- IrNiAg3Ru2 (space group #8): DFT (r2SCAN) average distance from the Ru site to the atoms in its nearest-neighbour shell 2.746 Å